[PBEsol+DMFT at 600 K with a fixed double counting, paramagnetic] TaMnGe (P-62m), double counting: fixed, kelvin: 600: paramagnetic DMFT band gap = 0.0 eV, m*/m_band (DMFT) = 3.9, Sommerfeld constant per formula unit calculated within DMFT = 28.8 mJ/(mol K²), largest dynamically screened local magnetic moment along a single axis in the paramagnetic phase (DMFT) = 1.8 Bohr magnetons, maximum root-mean-square z component of the instantaneous local moment in DMFT = 2.56 Bohr magnetons
[DFT (r2SCAN)] monoclinic Nb3W2Ge3 (No. 12): magnetic moment = 0.00 Bohr magnetons per atom
[r2SCAN+rVV10] Hg2S (Pnma): magnetic moment = 0.00 Bohr magnetons per atom
[DFT (PBE)] KNiCrF6 (F-43m): mass density = 3.52 g/cm^3, energy relative to the most stable decomposition products = 29 meV/atom, cohesive energy = 4.24 eV atom⁻¹